Computed values

Y4HfZr2O12 in P-1 / HSE06 (remark: doubtful: it includes the strain energy of another functional's geometry) / ΔH_mix relative to Y4Zr3O12 (P-1) and Y4Hf3O12 (P-1) -0.659 meV atom⁻¹